Calculated properties

Compound	Space group	Case	Functional	Result
IrRhAl₂	#123	-	optB88-vdW	D(E) averaged from about 0.2 eV below to about 0.2 eV above EF 0.275 states/eV per atom; average band velocity magnitude at EF 4.447 10⁵ m/s
AgCuAl₂	#44	(100) surface plane, d_slab = 4.4 Å	PW91	electron work function 4.18 eV
Sr₂FeNiO₆	#123	-	SevenNet-l3i5 (machine-learned potential)	V/N 11.9 Å3/atom
Sn₂Ge₃Si₃	#156	substitutional Al on the Si site (AlSi) (site 3 of 3), 8.33% Al doping	r²SCAN	D(E) averaged from about 0.4 eV below to about 0.4 eV above EF 0.082 states/eV per atom